Simulation summary

Q: What does PBEsol give for tetragonal Br2 Cs2 F4 Pt1 (#139)?
A: The hole effective mass m_h* harmonically averaged over directions is 1.616 m0.